Crystal & Case & Functional & Remark & Interstitial segregation energy with respect to bulk HfO2 (negative if segregation is exothermic) [eV] \\
\hline
interstitial H at the (101) twin boundary in monoclinic HfO2 & most stable interstitial site, charge +1, one solute atom per 0.82 nm² & r2SCAN & not checked against measurements; no finite-size charge correction & -0.15 \\